Compound & Symmetry & Theory & Remark & Magnetic moment per atom [μB/atom] \\
\hline
Fe7Co4Si5 & I-42m & r²SCAN & - & 1.0 \\
AgBiTe2 & P212121 & r2SCAN+rVV10 & - & 0.0 \\
HfOsAl₂ & Fm3̄m, #225 & r²SCAN & - & 0.0 \\
Mn7Ge2 & P-3m1 & PBE & - & 0.5 \\
monoclinic V₂O₃ & - & r2SCAN+U+rVV10 & - & 0.0 \\
Re2B & Fddd & r²SCAN & - & 0.0 \\
magnesite (MgCO3) & R-3c & PBE0 & - & 0.0 \\
W2MnB2 & Cmmm & r²SCAN & - & 0.0 \\
BaRh₂O₄ & R3̄m, #166 & r²SCAN & - & 0.0 \\
CsCr₂F₆ & Imma, #74 & r2SCAN+U & the magnetic order is undecided & 0.8 \\
Hf₃SbN & Cmcm, #63 & r2SCAN+rVV10 & - & 0.0 \\
NiMn(SeO₃)₂ & P2₁/c, #14 & r2SCAN+U & - & 0.0 \\